First-principles data

With DFT-HSE06, we obtain for tetragonal KNaLi2Se2 (P4mm, #99) a density of 2.884 g/cm³, a mean distance to the nearest neighbour of 2.796 Å, a lattice constant a of 4.354 Å, a lattice constant c of 7.105 Å and a mean distance from the Se site to its 4 nearest neighbours of 2.605 Å.
Calculations on TlAlPAs (R3m) with SevenNet-l3i5 (machine-learned potential) yield a formation energy of -0.2 eV/atom.
With DFT-PBEsol, we obtain for monoclinic ordered Nb0.5Ta0.5Al3 (C2/m, #12) a formation energy of -0.4 eV/atom.
Calculations on trigonal Mo4W5 (P-3m1, #164) (same cell size and shape as Ta4W5) with DFT-r2SCAN yield a lowest optical phonon at the zone centre (negative if imaginary) of 112.0 cm⁻¹.
Calculations on ZrNiCuZn (F-43m) with r²SCAN-L yield a density of states within about 0.2 eV of the Fermi level of 0.799 states/eV per atom and a mean Fermi velocity of 3.444 10⁵ m/s.
With DFT-r2SCAN, we obtain for tetragonal LaRu2Ge2 (I4/mmm, #139) a phonon-limited resistivity at 300 K of 19 μΩ cm.
Calculations on tetragonal B3N2P (I-4m2, #119) with mBJ (remark: doubtful) yield a hole mass (harmonic mean over directions) of 0.345 m_e.
With PET-OMAD-S (machine-learned potential), we obtain for tetragonal ordered Sr0.5Ca0.5S3 (P-4, #81) a transverse speed of sound in a polycrystal of 2.857 km/s and an elastic Debye temperature of 346.8 K.